DFT-PBEsol gives diffusion of Re along the fcc Ir Σ5 (310)[001] symmetric tilt GB (remark: the same calculation in r2SCAN missed its lab check; may depend on the cell's width) a diffusion barrier of the Re interstitial or interstitialcy along [1-30] of 0.91 eV.